First-principles data

compound, symmetry, system, functional, remark, lowest optical phonon at the zone centre (negative if imaginary) [cm⁻¹]
tetragonal Cu₂InMg₃, "P4/mmm, tetragonal", +1.5% biaxial strain parallel to (001), HSE12, doubtful: this method may have relaxed the cell to another structure than the given one, 66.52